Crystal; System; Functional; Remark; Result
amorphous In-Zn mixed oxide with a molar In-to-Zn ratio of 5:1; "O atom (bonded to 2 In and 2 Zn; 3.81 Å from the defect) at interstitial H (charge -1; as H on metal; nearest metals In at 1.9 Å, In at 1.9 Å, Zn at 2.8 Å, Zn at 2.9 Å and In at 3.1 Å)"; r2SCAN; "not checked against measurements; a learned potential made the glass; usually not the lowest form at this charge; includes a lasting rearrangement of the glass; without the cell's charged background, about 0.2 eV higher per unit of positive charge; with the core hole its sign may differ"; "initial-state oxygen 1s core-electron binding energy minus its mean value in the film without defects -0.01 eV; initial-state contribution to the O 1s binding energy shift, referenced to the same atom with no defect present 0.11 eV"
amorphous Al2O3 on amorphous SiO2; "Al atom (bonded to 4 O at 1.75 to 1.80 Å; 2.4 Å from the defect's centre; 4.2 Å into the amorphous Al2O3 from the interface) at an O vacancy (charge +2; 4.4 Å into the amorphous Al2O3 from the interface) in a stack"; HSE06 ΔSCF; "atoms' shifts narrowly missed their lab check; one small model of the interface; includes a wider rearrangement of the stack; the frozen core made Al's shifts 12% off in test molecules; not converged with the cell's size"; E_B(Al 2p, with defect) − E_B(Al 2p, same atom without defect) 2.20 eV
adsorbate-free Ru(0001); "reaction OMe* + H* → MeOH (ligand's removal by adsorbed hydrogen; following MeOH → OMe* + H*), surface cell area 1.01 nm²"; r2SCAN+rVV10; not checked against measurements; "E_rxn to fully separated products 1.65 eV; pre-desorption reaction energy (to adsorbed products) 0.74 eV; energy of desorption of the gaseous product 0.91 eV"
α-cristobalite SiO2(101) with 4.9 single silanols per nm²; "reaction O-SiMe3* + ZnEt2 → O-ZnEt* + SiMe3Et (inhibitor's displacement; following O-H* + SiMe3(NMe2) → O-SiMe3* + HNMe2; the grafted Si is bonded to one O of the surface), 1.63 nm² cell"; r2SCAN+rVV10; not checked against measurements; "energy of adsorption before reaction, with negative values for bound states -0.74 eV; reaction energy from separated reactants to separated products 0.04 eV; energy of the adsorbed products relative to the separated reactants, before desorption -0.52 eV; energy of desorption of the gaseous product 0.55 eV"